formula, space group, system, theory, remark, selenium-77 hyperfine interaction tensor eigenvalue closest to zero [MHz], principal value of A(⁷⁷Se) of intermediate magnitude [MHz], principal value of A(⁷⁷Se) with the largest magnitude [MHz]
diamond cubic Si, "Fd-3m, cubic", "Se_Si–N_Si, charge 0, spin 1/2, about C3v symmetry, nucleus: Se with 3 Si at 2.42 to 2.43 Å, part of the defect, 2.42 Å from the atom with the most spin", HSE06 hybrid DFT, the cell is far too small for this state; sensitive to the k-mesh; the isotropic part lacks core polarization; in a test radical the isotropic part was over 25% off the all-electron value, 714, 714, 742
monoclinic HfO2, "P21/c, monoclinic", "Se_O center, charge +1, spin 1/2, on the O site with 3 Hf at a mean 2.08 Å, about C1 symmetry, nucleus: Se with 2 O at 2.44 to 2.55 Å and 4 Hf at 2.49 to 2.91 Å, part of the defect and with the most spin", HSE06 hybrid DFT, this charge is never the stable one; the isotropic part lacks core polarization; in a test radical the isotropic part was over 25% off the all-electron value, -308, -314, 661